DFT results

Calculations on an O atom (bonded to 1 In and 3 Zn at 1.90 to 2.15 Å) in amorphous InZnO_x (In/Zn = 1/2) (pristine, quenched model 7) with r2SCAN (remark: such values missed their lab check; a learned potential made the glass) yield a C_Q(¹⁷O) of -1.68 MHz and an electric-field-gradient (EFG) asymmetry η of 0.20.

Calculations on In on Bi's site in rhombohedral Bi2Se3 (R-3m) (in the growth that favours it most, with chemical potentials relative to the elements of -0.58 eV for In and 0 eV for Bi) with r²SCAN+rVV10 with HSE06 band edges (remark: not checked against measurements) yield a formation energy (charge 0, Fermi level at VBM) of 0.11 eV and a formation energy ΔEf with the Fermi level at the center of the bandgap of 0.11 eV.

With r2SCAN, we obtain for an O atom (bonded to 2 Ga and 1 Zn at 1.86 to 1.97 Å) in amorphous GaZnO_x (Ga/Zn = 1/1) (pristine, quenched model 6) (remark: such values missed their lab check; a learned potential made the glass) a C_Q(¹⁷O) of 5.22 MHz and an electric-field-gradient (EFG) asymmetry η of 0.45.

With transition-state theory on HSE06-D3(BJ)//r²SCAN+rVV10, we obtain for the etch step (*N)SiF3 + HF(g) + H2O(g) → *NH + H2O(g) + SiF4(g) (HF breaking the last Si-N back bond, with H2O as the proton's relay; once the site has reacted with 2 HF) on amorphous Si3N4 with 4.3 F and 4.3 NH per nm² (at the Si that starts bonded to F at 1.57, F at 1.57, F at 1.58 and N at 1.68 Å, whose 1.68 Å bond breaks, 1.16 nm² cell) (remark: r2SCAN+rVV10 missed its lab check on barriers; a higher saddle may lie on the way; its edge-sharing tetrahedra may be unusually reactive; one patch of a glass that a learned potential made; one site of one small amorphous model; the reference surface relaxed to a lower form; the surface is metastable, as it has a lower form) a common logarithm of the rate coefficient in s⁻¹ for crossing the barrier from the adsorbed state at 25 °C of -8.5, a common logarithm of the rate coefficient in s⁻¹ for crossing the barrier from the adsorbed state at 250 °C of -0.7 and a common logarithm of the rate coefficient in s⁻¹ for crossing the barrier from the adsorbed state at 600 °C of 3.4.

With harmonic transition-state theory on rev-vdW-DF2, we obtain for CHCO(ads) → CH(ads) + CO(ads) on Rh(100) (remark: this method missed its lab check on barriers) a log₁₀ of the forward rate constant kf (s⁻¹) at 200 °C of 10.0, a log₁₀ of the forward rate constant kf (s⁻¹) at 300 °C of 10.5, a log₁₀ of the forward rate constant kf (s⁻¹) at 400 °C of 10.9 and a log10 kb (s⁻¹ per site, unit coverages) at 300 °C of -0.7.

With rev-vdW-DF2//r²SCAN+rVV10, we obtain for the reaction GaCl3(en)* + 3 H* (on O) → Ga vacancy holding 3 H + GaCl3(en)(g) (en = ethylenediamine) at a top Ga atom (originally bonded to 3 O) on bare beta-Ga2O3(010) (1.37 nm² surface cell) (remark: not checked against measurements; a state may be metastable; the surface is metastable, as it has a lower form) an energy cost of releasing the etch product from the surface into the gas phase of 3.47 eV.

With RPBE ΔSCF on r²SCAN+rVV10 geometries, we obtain for a C atom (bonded to H and 2 C, and to Ir of the surface; C-C 1.44 to 1.48 Å, C-surface Ir 2.16 Å) of intact adsorbed Ir(acac)3 on bare (111)-oriented iridium surface (adsorbed at an areal density of 0.63/nm²) (remark: not checked against measurements) a core-level C 1s binding-energy shift (relative to C bonded to H and 2 C in gaseous Ir(acac)3, after adding the adsorbate-free surface's work function) of 0.48 eV.

Calculations on Pt(MeCp)Me3 adsorbed on hydroxylated monoclinic HfO2(001), with 7.6 bridging OH per nm² (undissociated, 0.95 molecules/nm²) with r²SCAN+rVV10 yield a shortest interfacial H-Hf bond, adsorbate H to substrate Hf of 2.73 angstrom and a largest change in Pt–C bond distance upon adsorption of -0.025 angstrom.